r2SCAN+rVV10 predicts that a film of cubic TiN(100) on orthorhombic Ba3P4(110) has a shortest film–substrate distance of 2.59 Å.

r2SCAN+rVV10 predicts that Pm-3m Sc3InN(100) on Pnma SrCaSn(100) has a shortest film–substrate distance of 2.58 Å and an interface dipole of 1.66 eV.